DFT results

HSE06 at r2SCAN's lattice gives the hydrogen interstitial adjacent to boron substituting for beryllium in alpha-beryllium monoxide (Cs geometry, charge q = 0) a H–B bond length at the defect of 1.146 Å.

HSE06 at r2SCAN's lattice gives the hydrogen interstitial adjacent to silicon substituting for arsenic in cubic boron monoarsenide (Cs geometry, charge q = 0) a H-B bond distance at the defect in the 64-site cell with one k-point of 1.215 Å and a Si-H bond distance at the defect in the 64-site cell with one k-point of 1.585 Å.

hybrid DFT (HSE06) predicts that the hydrogen interstitial adjacent to oxygen substituting for nitrogen in h-boron nitride (experimental lattice parameters, charge state +1, Cs symmetry) has a H-B bond distance at the defect in the 96-site cell with one k-point of 1.358 Å and an average distance between the defect O and its 2 neighbouring B atoms in a supercell of 96 lattice sites sampled at a single k-point of 1.467 Å.